Calculated properties

| compound | space group | functional | energy relative to the composition-weighted average of Tl<sub>3</sub>VS<sub>4</sub> and Tl<sub>3</sub>VSe<sub>4</sub> in their I-43m forms [meV/atom] |
|---|---|---|---|
| Tl3VSe2S2 | Fmm2 | r2SCAN+SOC | -1.602 |